Compound & Space group & Case & Theory & Remark & CBM effective mass [m0] \\
\hline
ScBr$_2$I & #12 & +1.2% (001) biaxial strain & r2SCAN+D3(BJ) & - & 1.35 \\
AlAg$_2$NaF$_6$ & #225 & pressurized to 6 GPa & HSE06 & - & 0.50 \\
NaNCO & Cmcm & at 8 GPa & LDA & doubtful & 0.87 \\
SrGeN$_2$O$_8$ & #12 & - & HSE06 & - & 0.65 \\